CuGeSb (P213) was studied in BEEF-vdW, where its energy of formation equals 0.19 eV/atom.
the cadmium mercury zinc sulfide CdHg3ZnS5 (R3m) was studied in BEEF-vdW, where its energy of formation equals -0.32 eV/atom.
intermetallic W2IrPt (Pmm2) was studied in DFT (r2SCAN), where its energy of formation equals -0.28 eV/atom.
Within r²SCAN+rVV10, the cadmium lead telluride CdPbTe2 (R3m) is found to have an energy of formation of -0.35 eV/atom.
Within DFT (r2SCAN), In4NPSbAs (I-4) is found to have an energy of formation of -0.18 eV/atom.
GaIn3Se2Te2 (R3m) was studied in r²SCAN+rVV10, where its energy of formation equals -0.49 eV/atom.
Experimentally, NaHSe (II, R-3m) has a formation enthalpy of -0.4018 eV/atom. Within DFT (r2SCAN), NaHSe (sodium hydrogen selenide) (P21/m) is found to have an energy of formation of -0.71 eV/atom.
Within DFT (LDA), AlAs7BiGa7 (R3m) (remark: doubtful: it includes the strain energy of another functional's geometry) is found to have an energy of formation of -0.28 eV/atom.
Hg4PbS4Se (R3m) was studied in DFT (r2SCAN), where its energy of formation equals -0.26 eV/atom.
Within PET-OMat-S (machine-learned potential), S4Sn5Te (R-3m) is found to have an energy of formation of -0.39 eV/atom.
Within DFT-PBEsol, the barium magnesium selenide Ba4MgSe5 (R-3m) is found to have an energy of formation of -1.85 eV/atom.
Within DFT (r2SCAN), intermetallic MoPt5 (Cmmm) is found to have an energy of formation of -0.21 eV/atom.